Zn5S2Se2Te (P-1, no. 2) by HSE06 hybrid DFT (remark: doubtful: it includes the strain energy of another functional's geometry) => formation energy per atom -0.52 eV/atom